Simulation summary

compound; system; method; remark; Ru-F separation at the saddle point (bond formed in the reaction) [Å]; Ru–F separation at the saddle point (shortest of 3 bonds broken in the reaction) [Å]; Ru–F separation at the saddle point (longest of 3 bonds broken in the reaction) [Å]; lower bound for the TS imaginary mode (magnitude) [cm⁻¹]
Ru(0001) + 4.0 F nm⁻² (terrace); etch step *RuF3 + *F → RuF4(g) (the Ru is an adatom, and takes F from the terrace), surface unit cell of 1.01 nm²; r2SCAN+rVV10; a structure isn't fully relaxed; 2.12; 3.04; 4.63; 90